DFT results

Within harmonic transition-state theory on optB88-vdW//rev-vdW-DF2, decomposition of adsorbed COOH to adsorbed CO and adsorbed OH on Co/Si-terminated CoSi2(110) (remark: the same calculation in rev-vdW-DF2 missed its lab check on barriers; the saddle is mainly another motion than the bond's breaking) is found to have a log10 kf(200 °C) in s⁻¹ of 5.6, a log10 kf(300 °C) in s⁻¹ of 7.0, a log10 kf(400 °C) in s⁻¹ of 8.1 and a log10(k_rev/s⁻¹) at 300 °C, per site at unit coverages of -5.2.